Calculated properties

Compound & Case & Theory & Mean distance from F to 2 Cd neighbours (for the defect's F, 64-site cell, one k-point) [Å] \\
\hline
cadmium telluride (CdTe) & point defect F_Te, +1 charge state, C_2v configuration & HSE06 at r²SCAN's lattice & 2.217 \\